At the vdW-DF3-opt2 level, ordered Ge0.75Si0.25 [No. 51] (-1.5% (010) biaxial strain) shows a computed VBM–CBM gap of 0.19 eV. At the PBEsol level, ordered HgS0.8Se0.2 [No. 139] shows a frequency of the lowest Γ-point optical mode (negative values denote imaginary frequencies) of 28.79 cm-1. According to PBEsol, Be2ZnHgS4 [No. 111] (+1% (001) biaxial strain) has an ε_s of 10.4. At the PET-OMat-S (machine-learned potential) level, BaCa2Br6 [P-31m] (+2.4% uniaxial strain along [0001]) shows a frequency of the lowest Γ-point optical mode (negative values denote imaginary frequencies) of 28.87 cm-1.